Calculated properties

ordered MoSe0.5S1.5 in Cm, two-dimensional crystal, 2-layer-thick film / PET-OMAD-S+D3(BJ) (machine-learned potential) / cleavage energy: 0.88 J/m²
SrBr2 in Pnma, neutral missing bromine atom (VBr) (3-fold site), calculated in a cell of 24 atoms / DFT (PBE) / mean outward shift of the defect site's first shell of neighbours: -0.047 Å / largest shift of a host atom: 0.063 Å
PtPdTe2S2 in Pm, chlorine substituting for sulfur (ClS) (next to 2 Pd and 1 Pt), substitution level 1/8 / optB88-vdW (remark: doubtful: it includes the strain energy of another functional's geometry) / substitution energy: -0.28 eV
D03-ordered Fe3Al, tin substituting for aluminum (SnAl), substitution level 1/8 / DFT (PBEsol) / lattice constant a: 5.692 Å / mean distance from the doped site to its 8 nearest neighbours: 2.534 Å / change in volume per atom: 1.718 %
ordered W0.25Mo0.75SSe in Cm, neutral missing selenium atom (VSe) (site 2 of 4), calculated in a cell of 24 atoms / GFN1-xTB (tight binding) (remark: doubtful: it relaxed to a cell whose proportions differ from the given one's by over 8%) / calculated widest gap near the Fermi level: 0.550 eV / calculated gap between filled and empty levels: 0.550 eV
LuCu5 in F-43m, neutral missing lutetium atom (VLu), 24-site supercell, μ_Cu at the Cu-rich limit / PET-MAD-S 1.6 (machine-learned potential) / formation energy: 2.30 eV
LiAgTa2O6 in R3, neutral Ta vacancy (site 2 of 2), 40-atom cell, from the pure elements / DFT (PBEsol) / formation energy: 13.17 eV
Al4SiO8 in C2/m / DFT (PBEsol) / bulk modulus: 192 GPa [experiment: Al4SiO8 (mullite, Pbam): bulk modulus = 167.5 GPa (single crystal, 298 K, derived from single-crystal elastic constants, resonant ultrasound spectroscopy)]
Al2O3 in R-3, tin substituting for aluminum (SnAl) (site 1 of 3), substitution level 1/16 / revTPSS (remark: doubtful: it includes the strain energy of another functional's geometry) / substitution energy: 7.28 eV
LaFeO3 in Pm-3m / DFT (LDA) / lattice constant a: 3.762 Å / density: 7.572 g/cm³ / mean distance to the nearest neighbour: 2.037 Å / mean distance from La to its 12 nearest neighbours: 2.660 Å [experiment: LaFeO3 (perovskite, Pnma): density = 6.631 g/cm³ (from unit-cell volume)]
rock-salt ZrN in Fm-3m, (110) surface, 8.1 Å film / DFT (PBEsol) / work function: 2.98 eV [experiment: ZrN (Fm-3m): work function = 3.9 eV]
tetragonal PbTiO3 in P4mm, neutral Pb vacancy, under +2% of biaxial strain in the (001) plane, 40-atom cell, from the pure elements / SevenNet-0 (machine-learned potential) (remark: doubtful: it relaxed to a cell whose proportions differ from the given one's by over 8%) / formation energy: 3.46 eV